TiW7 (space group P-4m2), rhenium at the tungsten position (site 2 of 3), on 1 of 28 sublattice sites; HSE06; density of states within about 0.4 eV of the Fermi level: 0.500 states/eV per atom
K4PtP2 (space group R-3m), strontium at the potassium position (6-fold site), on 1 of 16 sublattice sites; AM05 (remark: doubtful: a missing or small moment may come from starting with too little spin, or none); density of states within about 0.4 eV of the Fermi level: 0.636 states/eV per atom
gamma′-TaCo3, gallium at the tantalum position, on 1 of 8 sublattice sites; r2SCAN+SOC; density of states within about 0.4 eV of the Fermi level: 0.911 states/eV per atom
CaLa2CSn (space group P4/mmm), neutral native lanthanum interstitial, 30-atom host supercell; r2SCAN+SOC; density of states within about 0.4 eV of the Fermi level: 0.408 states/eV per atom
Hf2Ge (space group I4/mcm), lanthanum at the hafnium position, on 1 of 16 sublattice sites; r2SCAN+SOC; density of states within about 0.4 eV of the Fermi level: 0.461 states/eV per atom
ordered AgZnIn0.5Ga0.5 (space group Pm); HSE06; density of states within about 0.4 eV of the Fermi level: 0.285 states/eV per atom; energy of mixing from AgZnGa and AgZnIn in the P3m1 structure: 4.114 meV/atom
Ti5Cu2Al3 (space group P-1), neutral copper monovacancy, 30-atom host supercell; PBEsol; density of states within about 0.4 eV of the Fermi level: 0.962 states/eV per atom
Ti3Fe8Pt (space group P3m1), neutral titanium monovacancy (next to 12 Fe, 3 Pt and 1 Ti), 36-atom host supercell; PBEsol (remark: doubtful); density of states within about 0.4 eV of the Fermi level: 1.206 states/eV per atom; spin polarisation near the Fermi level: -11.10 %; net spin moment of the cell: 28.84 μB; largest spin moment on one atom: 1.670 μB
D019 WIr3, manganese at the tungsten position, 8.33% Mn doping; r2SCAN; density of states within about 0.4 eV of the Fermi level: 0.505 states/eV per atom; spin polarisation near the Fermi level: 4.30 %; net spin moment of the cell: 4.519 μB; largest spin moment on one atom: 4.017 μB
CoCuSn2 (space group P-6m2); r2SCAN-L; density of states within about 0.4 eV of the Fermi level: 0.713 states/eV per atom
ZrNbTi6Si8 (space group P2/m), neutral titanium monovacancy (site 4 of 4), 32-atom host supercell; r2SCAN; density of states within about 0.4 eV of the Fermi level: 0.560 states/eV per atom
Zr7C2N5 (space group P-1), neutral zirconium monovacancy (next to 3 C and 3 N), 28-atom host supercell; LDA; density of states within about 0.4 eV of the Fermi level: 0.228 states/eV per atom